Computed values

According to r2SCAN+rVV10, the reaction Si4H10(g) → Si2H5* + Si2H5* (dissociative adsorption) at two bonded surface atoms (bare Si and bare Si) on H-terminated Si(110) except at the reaction site (1.25 nm² cell) has a ZPE(adsorbed state before reaction) − ZPE(separated reactants) of -0.01 eV and a ΔE_ZPE of the product state, referenced to the separated reactants of 0.04 eV.
According to r2SCAN+rVV10, the reaction O-SiMe3* + H2O → O-H* + SiMe3(OH) (inhibitor's displacement; following O-H* + SiMe3(NMe2) → O-SiMe3* + HNMe2; the grafted Si is bonded to one O of the surface) on (0001)-oriented α-Al2O3 with a hydroxylated surface, 15.3 bridge-bonded OH per nm² (1.37 nm² cell) has a ZPE(adsorbed state before reaction) − ZPE(separated reactants) of 0.10 eV.